{"compound": "AgPtLa", "space_group": "#51", "method": "DFT (r2SCAN)", "silver 4d occupation number per atom": 9.8, "normalized first moment of the occupied Ag 4d projected density of states about EF [eV]": -4.86}
{"compound": "CdIBr₂", "space_group": "#2", "method": "r2SCAN+rVV10", "cadmium 4d occupation number per atom": 10, "band center ε_4d − E_VBM of occupied Cd states [eV]": -8.28, "iodine 5p occupation number per atom": 5.0, "band center ε_5p − E_VBM of occupied I states [eV]": -1.90, "bromine 4p occupation number per atom": 5.6, "band center ε_4p − E_VBM of occupied Br states [eV]": -2.71}